First-principles data

With PET-OMAD-S (machine-learned potential), we obtain for PtPd5 (P-6m2) a lowest optical phonon at the zone centre (negative if imaginary) of 30.41 cm⁻¹.
Calculations on Al1 Ge1 Sc1 (Cmcm) with DFT-PBEsol yield a formation energy of -0.6 eV per atom.
With DFT (r2SCAN), we obtain for Pt1 Se4 Y5 (Fmmm) a lattice constant a of 5.740 Å, a lattice constant b of 5.741 Å and a lattice constant c of 29.40 Å.
With DFT (r2SCAN), we obtain for the (100) surface of BaRu2O6 (Pbam) (12.0 Å film) a calculated band gap of 0.0 eV.
Calculations on the (010) surface of MgZr3Pt2PdAl2 (Amm2) (12.4 Å film) with DFT (LDA) (remark: doubtful: it includes the strain energy of another functional's geometry) yield a surface energy of 2.4 J/m².
With DFT-PBEsol, we obtain for Ca1 Pb1 Te2 (P4/mmm) a bulk modulus of 43 GPa.
With hybrid DFT (HSE06), we obtain for the (110) surface plane of Al1 Co2 Mo1 (P4/mmm) (3.8 Å film) a calculated band gap of 0.0 eV.
Calculations on an antimony-for-tin substitution (Sb_Sn) (site 2 of 3) in Ba2 Ir1 Rh3 Sn4 (P-4m2) (1 in 16) with DFT (r2SCAN) yield a density of states within about 0.4 eV of the Fermi level of 0.592 states/eV per atom.
With r²SCAN+rVV10, we obtain for the (100) surface of V4NiGa (Cmmm) (7.8 Å film) a work function of 4.6 eV.
With HSE12, we obtain for the (010) surface plane of Ag1 Ca1 Sb1 (Pnma) (9.1 Å film) a calculated smallest direct gap of 1.041 eV.
Calculations on the (10-10) surface plane of Al3 Hf3 Ir1 Si2 (P-62m) (5.7 Å film) with hybrid DFT (HSE06) yield a work function of 3.5 eV.
With DFT (LDA), we obtain for In substituting for Al (site 2 of 2) in Ga2AlN3 (Pm) (1 in 8) (remark: doubtful: it includes the strain energy of another functional's geometry) a substitution energy of 3.5 eV.
Calculations on Au1 Bi1 Sn2 (R-3m) with DFT-PBEsol yield a bulk modulus of 66 GPa.
Calculations on the neutral copper vacancy (V_Cu) (site 1 of 3) in Au1 Cu5 (Cmmm) (36-atom cell, Au-rich) with hybrid DFT (HSE06) (remark: doubtful: it includes the strain energy of another functional's geometry) yield a formation energy of 0.7 eV.
Calculations on Ag1 S4 Y5 (C2/m) with DFT (r2SCAN) yield a density of 5.113 g/cm³, a mean distance to the nearest neighbour of 2.762 Å, a lattice constant a of 13.26 Å, a lattice constant b of 3.915 Å, a lattice constant c of 9.845 Å and a β of the conventional cell of 120.1 °.
With DFT-PBEsol, we obtain for a (100) film of B2 Ta2 W1 (about 12 Å thick (on the ordered crystal's own axes)) a lattice constant a of 3.260 Å, a lattice constant b of 6.070 Å, a mean distance to the nearest neighbour of 2.174 Å and a height between the outermost atoms of 10.94 Å.
With AM05, we obtain for a germanium-for-nitrogen substitution (Ge_N) (site 5 of 6) in Ba1 N6 (P21/m) (1 in 48) (remark: doubtful: it includes the strain energy of another functional's geometry) a substitution energy of 4.3 eV.
Calculations on a sulfur-for-selenium substitution (S_Se) in Gd1 Na1 Se2 (R-3m) (12.5% S) with DFT-PBEsol yield a lattice constant a of 4.113 Å, a lattice constant c of 20.52 Å, a mean distance from the doped site to its 6 nearest neighbours of 2.898 Å and a change in volume per atom of -1.370 %.
With r²SCAN+rVV10, we obtain for a neutral copper-on-selenium antisite (Cu_Se) (site 2 of 2) in Cu2 O2 Sc1 Se2 Y1 (P4mm) (32-atom cell) a net spin moment of the cell of 1 μB and a largest spin moment on one atom of 0.084 μB.
With DFT (r2SCAN), we obtain for the (110) surface plane of L10 TaIr (4.0 Å film) a density of states within about 0.2 eV of the Fermi level of 1.046 states/eV per atom.
With DFT-PBEsol, we obtain for MgAg5Ga6 (C2/m) a lowest optical phonon at the zone centre (negative if imaginary) of 54.01 cm⁻¹.
With SCAN+rVV10, we obtain for a tellurium-for-silicon substitution (Te_Si) in O2 Si1 (P6322) (1 in 12) (remark: doubtful: it includes the strain energy of another functional's geometry) a substitution energy of 7.7 eV.
Calculations on a bromine-for-boron substitution (Br_B) in CuAl2-type Cr2B (1 in 8) with SevenNet-0 (machine-learned potential) yield a substitution energy of 8.0 eV.
With hybrid DFT (HSE06), we obtain for the (100) surface plane of baryte (BaSO4) (4.4 Å film) a calculated band gap of 6.6 eV.
With rev-vdW-DF2, we obtain for a neutral copper-on-gallium antisite (Cu_Ga) in Cu1 Ga1 Zr1 (Imm2) (24-atom cell) a density of states within about 0.4 eV of the Fermi level of 0.726 states/eV per atom.
With hybrid DFT (HSE06), we obtain for Ti3In (Pm-3m) (remark: doubtful: it includes the strain energy of another functional's geometry) a formation energy of -0.1 eV per atom.
With DFT-PBEsol, we obtain for a substitutional zinc atom (Zn_Ge) in diamond-cubic Ge (Fd-3m) (1 in 54) (remark: doubtful) a substitution energy of 0.7 eV.
With PET-OMat-S (machine-learned potential), we obtain for Sc2Ir6B (Fm-3m) a formation energy of -0.8 eV per atom.
With r²SCAN+rVV10, we obtain for a sheet of Ca1 I3 Tl1 (P21/m) (1 layer) a mean distance to the nearest neighbour of 3.159 Å, a height between the outermost atoms of 4.493 Å, a lattice constant a of 4.500 Å and a lattice constant b of 12.73 Å.
With DFT-PBEsol, we obtain for Sn1 Zr2 (I4/mmm) a volume of 22 Å³ per atom.
Calculations on Al substituting for Fe (site 1 of 4) in Fe2Co3 (P3m1) (25% Al) with AM05 (remark: doubtful) yield a density of states within about 0.4 eV of the Fermi level of 1.354 states/eV per atom, a spin polarisation near the Fermi level of -3.42 %, a net spin moment of the cell of 5.54 μB and a largest spin moment on one atom of 1.549 μB.
Calculations on the (110) surface plane of Mo1 V1 (Pm-3m) (10.7 Å film) with r²SCAN+rVV10 (remark: doubtful: it includes the strain energy of another functional's geometry) yield a surface energy of 3.2 J/m².